Calculated properties

compound; case; method; remark; standard deviation of the formation energy over sites, charge state +1 [eV]
an O vacancy holding one H in amorphous InGaZnO4; Fermi level at the conduction band minimum, against ½O2 and ½H2; HSE06 (relaxed in HSE06); "a learned potential made the glass; not checked against measurements"; 0.33